[DFT-PBEsol] PdAu2Cu2Zn2 (C2/m, #12): DOS within ~0.4 eV of E_F = 0.307 states/eV per atom
[DFT-HSE06] In4GaAlSb6 (Pmm2), Mg substituting for In (site 2 of 4), 1 in 8 (remark: doubtful): DOS within ~0.4 eV of E_F = 0.349 states/eV per atom
[r2SCAN+SOC] La2RhBi4 (P-4m2, #115), Pb at the Bi position (site 2 of 3), 1 out of 16: DOS within ~0.4 eV of E_F = 0.681 states/eV per atom
[DFT-HSE06] V6MoSi (Pm-3): DOS within ~0.4 eV of E_F = 0.590 states/eV per atom